Formula  Space group  Case  Theory  Sn isomer shift relative to CaSnO3 or SnO2 [mm/s]  ΔEQ(Sn) [mm/s]  Electric field gradient Vzz at Sn [×10²¹ V/m²]  Asymmetry parameter η of the Sn EFG tensor
SnSi2Te6  C2/c, monoclinic  Mössbauer hyperfine parameters of 119Sn  r2SCAN+rVV10  3.43  0.61  -7.35  0.18